Formula & Symmetry & Functional & Calculated bandgap energy [eV] \\
\hline
monoclinic Al$_5$Cu$_4$Ir & C2/m & LDA & 0.00 \\